First-principles data

Compound & Space group & Method & Remark & Result \\
\hline
Ge$_3$Si$_4$C$_7$ & #160 & DFT-PBEsol & - & electron effective mass m* 0.43 mₑ \\
BiSbSe3 & Pmn21 & rVV10 & - & directionally averaged hole effective mass (harmonic mean) 0.756 mₑ; highest zone-center phonon frequency of the computed cell 191.1 cm-1; E$_{mix}$ (ref. Sb$_2$Se$_3$ and Bi$_2$Se$_3$, both Pnma) 4.595 meV per atom \\
Al$_2$Ga$_3$YN$_6$ & #115 & DFT-r2SCAN & doubtful & directionally averaged hole effective mass (harmonic mean) 0.843 mₑ \\
PdNiF6 & R-3 & DFT-HSE06 & - & maximum atom-resolved spin moment 1.795 μ_B \\